{"compound": "HfAl2O5 in the amorphous state", "system": "reaction Hf-O + HCl → Hf-Cl + H-O of one molecule with one Hf-O bond, at one 2.3 Å bond picked for a low transition state, with the attacked Hf bonded to 7 O, and the leaving O to 2 Al and 1 Hf at angles of 99° and 128° to the bond, in the product", "method": "r2SCAN+rVV10", "remark": "a learned potential made the glass; other bonds change too; the molecule falls apart with no barrier; the attacked bond doesn't fully break", "Bader charge on Hf at the site of attack [e]": 2.61, "QTAIM charge of the leaving O atom [e]": -1.50, "Bader charge of the chlorine from the molecule [e]": -0.70, "net atomic charge of the transferred H from Bader analysis [e]": 0.66}
{"compound": "amorphous Hf2Si2O5N2", "system": "reaction Hf-O + HBr → Hf-Br + H-O of one molecule with one Hf-O bond, at one 2.05 Å bond picked for a low transition state, with the attacked Hf bonded to 4 O and 1 N, and the leaving O to 1 Si and 1 Hf at an angle of 139° to the bond, before the molecule comes", "method": "r2SCAN+rVV10", "remark": "a learned potential made the glass", "Bader charge on Hf at the site of attack [e]": 2.64, "QTAIM charge of the leaving O atom [e]": -1.50}